First-principles data

| Formula | Space group | System | Functional | Volume [Å^3/atom] |
|---|---|---|---|---|
| Hf3TiPd2 | P4mm | -2.4% biaxial strain in the (001) plane | MACE-MPA-0 (machine-learned potential) | 18 |
| Sr-Nb-Au compound SrNb2Au2 | I4/mmm | - | vdW-DF3-opt2 | 22 |
| CdPbTeO6 | P312 | - | HSE06 | 13 |
| NiZrF6 | R-3 | - | SevenNet-0 (machine-learned potential) | 17 |